DFT results

crystal & system & theory & remark & result \\
\hline
a-Si3N4 surface bearing 4.3 NH2 groups and 4.3 NH groups per nm² & reaction N-H* + Hf(OiPr)4 → N-Hf(OiPr)3* + iPrOH (Hf(OiPr)4 = tetraisopropoxohafnium) at a full inhibitor layer of acetic acid (bound by AcOH + NH2* → C2H3O2* + NH3; 4.3 per nm²), at a gas pressure of 10 Pa, in a 1.16 nm² simulation cell & transition-state theory on rev-vdW-DF2//r2SCAN+rVV10 & not checked against measurements; crowded by its periodic images; its edge-sharing tetrahedra may be unusually reactive; one patch of a glass that a learned potential made; the slab has a lower form; with estimated vibrations & log10(r_net / s⁻¹) per site at 150 °C, competing reactions neglected -17.2; log10(r_net / s⁻¹) per site at 250 °C, competing reactions neglected -15.3; log10(r_net / s⁻¹) per site at 350 °C, competing reactions neglected -13.9 \\
methylated amorphous SiO2 (a model of SiOCH), with 2.8 Si-CH3 and 1.4 OH per nm² & reaction O-H* + Si2H6 → O-SiH3* + SiH4, 1.45 nm² cell, gas at 10 Pa & transition-state theory on rev-vdW-DF2//r2SCAN+rVV10 & this method missed its lab check on sticking probabilities; one patch of a glass that a learned potential made; the slab may have a lower form; with estimated vibrations & log10(r_net / s⁻¹) per site at 150 °C, competing reactions neglected -15.8; log10(r_net / s⁻¹) per site at 250 °C, competing reactions neglected -12.7; log10(r_net / s⁻¹) per site at 350 °C, competing reactions neglected -10.5; log10(r_net / s⁻¹) per site at 450 °C, competing reactions neglected -8.9 \\